Calculated properties

## solid Sc(C5HMe4)2(BH4) (C5HMe4 has SMILES Cc1c(C)c(C)[cH-]c1C), molecular solid crystallizing in P21/c, primitive cell containing 4 formula units
rev-vdW-DF2 results
mean Sc–C bond distance: 2.462 Å
mean Sc–B bond distance: 2.539 Å
shortest intermolecular C···H distance: 2.54 Å
closest intermolecular H···H contact: 2.20 Å
shortest intermolecular B···H distance: 2.96 Å